1. one adsorbed Cl atom on an Au(100) substrate: r²SCAN+rVV10 d_min(adatom–Au) at the saddle point of the lowest-energy hopping path 2.49 angstrom, saddle-point height over the outermost atom of the clean surface, lowest-energy hopping path 1.84 angstrom, net Bader charge at the saddle point of the lowest-energy hopping path -0.46 e, adatom spin moment magnitude (Hirshfeld) at the lowest-barrier hopping saddle point 0.00 Bohr magnetons